DFT results

Ge(111):H (1 H on each outermost Ge), recoil ejection of H from the surface, hydrogen at the very top of the slab, attached through 1 H–Ge bond, recoiling perpendicularly outward, 0 K, 1.25 nm² cell | DFT (r2SCAN) (remark: this method missed its lab check on differences between elements' cohesive energies) | rigid dissociation energy for loss of neutral H (no atoms relaxed): 3.16 eV
Rh(acac)(CO)<sub>2</sub>* → Rh(CO)<sub>2</sub>* + acac* on Rh(211)/CO (7.3 CO per nm²), 1.78 nm² cell, acac: acetylacetonate | optB88-vdW//rev-vdW-DF2 (remark: the same calculation in rev-vdW-DF2 missed its lab check on clean surfaces' barriers) | forward activation barrier from the adsorbed reactant: 0.66 eV | TS energy vs. gas-phase reactant: -1.74 eV
reconstructed clean C54-TiSi<sub>2</sub>(001) after adsorption of 15.3 F per nm², 1.57 nm^2 surface supercell | r²SCAN+rVV10 (remark: a rebuilt layer, which a real surface needn't reach; from a provisional projection) | mean ICOHP prior to modification of the retained back-bonds to Si and Ti neighbours, for surface Ti later bound to 3 newly introduced F: -1.92 eV | modified-surface average ICOHP of uncleaved back bonds to silicon and titanium, for surface titanium bound to 3 of the introduced fluorine atoms: -2.17 eV
fragmentation of adsorbed SiI<sub>2</sub>CH<sub>3</sub> into CH<sub>3</sub> and SiI<sub>2</sub> adspecies on Si-terminated Mo<sub>5</sub>Si<sub>3</sub>(110) | harmonic transition-state theory on rev-vdW-DF2 (remark: this method missed its lab check on barriers) | log10(k<sub>f</sub>/s⁻¹) at 200 °C: 0.0 | log10(k<sub>f</sub>/s⁻¹) at 300 °C: 2.2 | log10(k<sub>f</sub>/s⁻¹) at 400 °C: 3.8 | log10 of the reverse rate constant in s⁻¹ at 300 °C, per site at unit coverages: 0.3
HfSiO4 in I41/amd, B on Si's site next to interstitial H, charge +1, spin 1/2, about C1 symmetry, nucleus: O with 1 Si at 1.63 Å and 2 Hf at 2.09 to 2.33 Å, 2.87 Å from the atom with the most spin | r²SCAN on HSE06 geometries (remark: in a test radical the isotropic part was over 25% off the all-electron value) | ¹⁷O Fermi contact term: -4.51 MHz | ¹⁷O dipolar hyperfine coupling T (A∥ = a<sub>iso</sub> + 2T): -4.11 MHz
cassiterite (SnO<sub>2</sub>), tantalum at the tin position paired with zinc at the tin position (TaSn–ZnSn), charge +1, spin 1, about C1 symmetry, nucleus: Sn with 6 O at 2.02 to 2.21 Å, 3.69 Å from the atom with the most spin | hybrid DFT (HSE06) | Voronoi spin population of the atom: -0.007 electrons | integrated s spin density inside the atomic PAW sphere: -0.003 electrons | p contribution to the site's PAW-sphere spin magnetisation: -0.007 electrons | integrated d spin density inside the atomic PAW sphere: -0.003 electrons | atomic f spin population ρ<sub>f</sub> (PAW sphere): 0.001 electrons
gas-phase protolysis Si(CH3)4 + CH3C(O)OH → Si(CH3)3(OC(CH3)(O)) + CH4 | transition-state theory with Eckart tunneling on PBE0-D3(BJ)//ωB97X-D3(BJ) (remark: the same calculation in ωB97M-V missed its lab check on rates) | log₁₀ of the rate coefficient in cm³ molecule⁻¹ s⁻¹ at 100 °C in the high-pressure limit: -37.1 | log₁₀ of the rate coefficient in cm³ molecule⁻¹ s⁻¹ at 200 °C in the high-pressure limit: -32.5 | log₁₀ of the rate coefficient in cm³ molecule⁻¹ s⁻¹ at 300 °C in the high-pressure limit: -29.4 | log₁₀ of the rate coefficient in cm³ molecule⁻¹ s⁻¹ at 400 °C in the high-pressure limit: -27.2
reaction NiCp(NO)* → Ni(Cp)* + NO* on Si-terminated NiSi2(111) precovered with 5.2 I per nm², cell cross-section 1.15 nm^2 | r²SCAN+rVV10//rev-vdW-DF2 (remark: the same calculation in rev-vdW-DF2 missed its lab check on clean surfaces' barriers; an adsorbed state may be short-lived) | forward activation barrier from the adsorbed reactant: 0.48 eV
binding of C<sub>2</sub>H<sub>5</sub>NO<sub>2</sub> to aqueous [TeO(C<sub>2</sub>H<sub>4</sub>NO<sub>2</sub>)(OH)<sub>4</sub>]⁻, giving [TeO<sub>2</sub>(C<sub>2</sub>H<sub>4</sub>NO<sub>2</sub>)<sub>2</sub>(OH)]⁻ with release of 2 H<sub>2</sub>O, ligand, in any protonation state: glycinate | LC-ωPBE-D3(BJ)/SMD//B3LYP-D4 with no outer waters (remark: not checked against measurements, and ωB97M-V/SMD's mean absolute error on binding constants is 9.3 log units) | log_10 K (25 °C): -7.1
bare AlN(10-10), ordered monolayer of the sulfonic acid C6H6O3S (R-SO3H → RSO3* + H*, R = phenyl, H* on a surface anion), 3.24 molecules per nm², 1 per cell | BEEF-vdW on rev-vdW-DF2 geometries (remark: this kind of calculation missed its lab check; such changes were mostly too negative) | coating-induced vacuum level shift without band bending: -1.46 eV
HfO<sub>2</sub>:(Sc,Mo) in the polar Pca2₁ phase, on 12.5% and 6.25% of cation sites respectively, at zero stress, single quasirandom Hf<sub>26</sub>Sc<sub>4</sub>Mo<sub>2</sub>O<sub>64</sub> supercell without domain walls, tensor axes: 1 long axis, 3 along P (P = 0 in fluorite) | DFT-LDA (remark: not checked against measurements) | C44: 89 GPa | C55: 88 GPa | C66: 127 GPa
In-Ga-O in the amorphous phase (In:Ga at. ratio 3:1), O atom (of a hydroxyl; neighbours In at 2.13 Å (which has 6 O), Ga at 2.20 Å (5 O), In at 2.25 Å (6 O); H at 0.974 Å; 0.97 Å from the defect) at interstitial H (charge +1; as a hydroxyl; nearest metals Ga at 2.2 Å, In at 2.6 Å, In at 2.6 Å, In at 2.7 Å and In at 2.7 Å) | HSE06 ΔSCF on r²SCAN geometries (remark: a learned potential made the glass; without the cell's charged background, about 0.2 eV higher per unit of positive charge) | O 1s XPS binding energy shift vs. the mean over O atoms in the defect-free film: 1.83 eV
Q³ α-cristobalite SiO<sub>2</sub>(101) surface (4.9 SiOH nm⁻²), band of the Si-O stretch of OH bonded to Si and Zn (one mode per cell) at the reacting site after the step Zn-O-H* + Hf(NMe2)4 → Zn-O-Hf(NMe2)3* + HNMe2 (earlier: ZnMe2 binds at O-H and loses Me as CH4, then H2O replaces the grafted group's Me with OH, releasing CH4), supercell cross-section 1.6 nm² | rev-vdW-DF2 (remark: not checked against measurements; the product may have lower forms) | infrared intensity I<sub>⊥</sub> (per cell, field perpendicular to the surface plane): 65 km/mol
β-Ga2O3 in C2/m, C on O's site next to Ti on Ga's site, charge -1, on the O site with 4 Ga at 1.87 to 2.07 Å and the Ga site with 6 O at 1.94 to 2.07 Å | DFT (r2SCAN) | mean Bader charge on 2 O atoms at 2.2 Å from the defect centre: -1.29 e | Bader effective charge of an individual Ga atom at a distance of 2.3 Å from the defect center: 1.84 e | Bader effective charge of an individual O atom at a distance of 2.3 Å from the defect center: -1.29 e | Bader effective charge of an individual Ga atom at a distance of 2.4 Å from the defect center: 1.81 e | Bader effective charge of an individual O atom at a distance of 2.5 Å from the defect center: -1.31 e | Bader effective charge of an individual Ga atom at a distance of 2.6 Å from the defect center: 1.70 e
cubic Y2O3 in Ia-3, Si on Y's site next to a vacancy of O, charge +3, on the Y site with 6 O at 2.25 to 2.33 Å, atom: Si with 4 O at 1.67 to 1.69 Å, part of the defect | PBEsol ΔSCF on r²SCAN geometries (remark: such values missed their lab check; the frozen core may make Si's shifts 10 to 20% too large) | Si 2p core-level shift with respect to Si_Y in the +1 charge state: 0.45 eV
LiF(100) surface, ligand transfer F* + SiCl2(CH3)2 → Cl* + SiFCl(CH3)2, which hands Cl to a top Li atom (originally bonded to 5 F), 1.18 nm^2 surface supercell | RPBE//r²SCAN+rVV10 (remark: r2SCAN+rVV10 missed its lab check on barriers; a lower path may exist; the product has a lower form) | E<sub>a</sub>,overall (largest rise from any state to a later one, incl. desorption): 1.38 eV